Computed values

Calculations on Ca3HfZr2N6 (C2/m) with r²SCAN (remark: doubtful) yield an average electron effective mass of 0.30 mₑ.